First-principles data

Compound & Symmetry & Theory & Highest LO frequency of the IR-active modes [1/cm] \\
\hline
CaCrP2O7 & P-1 & r2SCAN+U and HSE06 & 1244 \\
PdSeS & P2$_1$2$_1$2$_1$ & r2SCAN and r2SCAN+rVV10 & 383 \\
Hf2(CN2)N2 & P-3m1 & DFT (r2SCAN) & 2237 \\
ordered Mg$_{0.5}$Cd$_{0.5}$S & P3m1 & DFT (r2SCAN) & 389 \\
MnLi$_2$Br$_4$ & Cmmm & r2SCAN+U and HSE06 & 315 \\
InCuSiS$_4$ & I-4 & DFT (r2SCAN) & 543 \\
NaHSeO$_4$ (sodium hydrogen selenate) & P2$_1$/c & DFT (r2SCAN) & 3169 \\
Ag2ZnSnTeS3 & Cm & r2SCAN and r2SCAN+rVV10 & 351 \\
zircon-type scandium vanadate & I4$_1$/amd & DFT (r2SCAN) & 975 \\
Ba3InRuIrO9 & P63mc & r2SCAN and HSE06 & 776 \\
WMn$_3$O$_6$ & R-3 & r2SCAN+U and HSE06 & 744 \\
ReTeS & F-43m & DFT (r2SCAN) & 449 \\